Computed values

Q: What does PBEsol+DMFT give for a (110) film of RuV (thickness ~8 Å, Fe replacing the outermost Ru atoms)?
A: The maximum dynamically screened moment of a d shell in the paramagnetic state is 0.622 μ_B, the largest instantaneous d-electron local moment is 2.098 μ_B and the quasiparticle mass enhancement is 1.530.